DFT results

[DFT (PBEsol)] Ba3Pb5 (space group Cmcm), As at the Pb position (11-fold site), 1 in 20: substitutional energy = -0.27 eV
[DFT-LDA] Ag2In2Se3Te (space group C2), P at the Te position, 1 in 4 (remark: doubtful: it includes the strain energy of another functional's geometry): substitutional energy = 0.97 eV
[PET-OMat-S (machine-learned potential)] Mg2VNi9 (space group P4/mmm), Ta at the vanadium position, 1 in 4: substitutional energy = -0.46 eV
[r²SCAN+SOC] NbMo5 (space group C2/m), Hf at the Nb position, 1 in 6 (remark: doubtful: it includes the strain energy of another functional's geometry): substitutional energy = 0.09 eV
[HSE06 hybrid DFT] Hf4Co7Ge6 (space group Im-3m), Sn substituting for Co (6-fold site), 1 in 14 (remark: doubtful: it includes the strain energy of another functional's geometry): substitutional energy = 3.94 eV
[PET-OMAD-S (machine-learned potential)] WAs2 (tungsten diarsenide) (space group C2/m), Nb at the W position, 1 in 12: substitutional energy = -1.48 eV
[DFT (PBEsol)] CaHfCu4Al2 (space group P-6m2), Mo at the Hf position, 1 in 4: substitutional energy = 1.70 eV
[r2SCAN meta-GGA] HfZr5P6 (space group C2/m), Ti at the Zr position (site 3 of 3), 1 in 15: substitutional energy = 0.76 eV
[LAK] SrMg2N2 (space group P4mm), Si at the N position (site 2 of 2), 1 in 16 (remark: doubtful: it includes the strain energy of another functional's geometry): substitutional energy = 2.61 eV
[DFT (PBEsol)] In6GaN7 (space group R-3), Y at the In position, 1 in 12: substitutional energy = -4.19 eV
[DFT (PBEsol)] chalcopyrite-type zinc germanium phosphide, Nb at the Ge position, 1 in 8: substitutional energy = 0.90 eV
[MACE-MPA-0 (machine-learned potential)] Ta5W3 (space group P4/mmm), Pb at the Ta position (site 3 of 3), 1 in 20: substitutional energy = 2.13 eV
[HSE06 hybrid DFT] Hf3TiN4 (space group C2/m), B substituting for N (site 1 of 5), 1 in 24 (remark: doubtful: it includes the strain energy of another functional's geometry): substitutional energy = 1.87 eV
[TM] beta-MoB2 (space group R-3m), Ru substituting for Mo, 1 in 8 (remark: doubtful: it includes the strain energy of another functional's geometry): substitutional energy = 1.16 eV
[PET-OMAD-S (machine-learned potential)] Ta3ZnC2 (space group P63/mmc), Zr at the Ta position (6-fold site), 1 in 24: substitutional energy = -0.60 eV
[HSE06 hybrid DFT] In6P2AsSb3 (space group Pmm2), Pb at the In position (site 6 of 6), 1 in 12: substitutional energy = 1.28 eV